HfVS4 in P-6m2, spins alternating (10-10) planes by vdW-DF-C09 => magnetic moment 0.00 μB/atom
CaMn2S3 in P-3m1 by DFT-PBEsol => magnetic moment 1.59 μB/atom
Mn3Co3GaSn in P4mm by optB86b-vdW => magnetic moment 1.33 μB/atom
WTi2VO8 in C222, +1.2% uniaxial strain along [010] by SCAN => magnetic moment 0.24 μB/atom